DFT results

compound	symmetry	functional	result	expt.
CdVF6	R-3	r²SCAN+U	density ρ 4.19 g/cm^3; energy relative to competing phases -20 meV/atom	-
GdCu2Ge2	I4/mmm	DFT (r2SCAN)	formation energy from the elements -0.54 eV/atom	-
NaNiMn2O6	Cm	DFT (PBE)	cell volume per atom 12.3 Å^3/atom	-
Tl2Ag3InTe4	Pmn21	DFT (PBEsol)	density ρ 7.85 g/cm^3	-
CsYMnSe3	Cmcm	r²SCAN linear response, mean field	molecular-field Néel point from a linear-response calculation 221 K	-
Tl3Fe5O9	P-1	DFT (r2SCAN)	cell volume per atom 14.2 Å^3/atom	-
NiBeSi	F-43m	DFT (r2SCAN)	incompressibility 155 GPa	-
AgCuNiF6	Pc	r²SCAN+U	net magnetization 0.00 μB per atom	-
nickel oxyhydroxide	Pmn21	hybrid DFT (HSE06)	computed Eg 0.27 eV	NiO(OH) (phase not stated): optical gap = 1.75 eV (approximate, n-type, charged electrode material, optical absorption)
lead fluoroberyllate	P3221	DFT (PBE)	formation energy from the elements -2.83 eV/atom	-
brown-phase BaLa2CuO5	-	DFT (PBE)	density ρ 6.64 g/cm^3; energy relative to competing phases 33 meV/atom; cohesive energy (E_coh) 5.88 eV/atom	-
PbMnF6	R-3	r²SCAN+U	formation energy from the elements -2.59 eV/atom	-
aluminum metaphosphate	I-42d	r²SCAN+rVV10	net magnetization 0.00 μB per atom	-
W3Se4	R-3	r²SCAN+D4	cell volume per atom 21.4 Å^3/atom	-
CuV2O4	Fd-3m	DFT (r2SCAN)	formation energy from the elements -2.16 eV/atom	-
Ti2O3(SO4)	Pna21	DD-r²SCANH	computed Eg 6.93 eV	-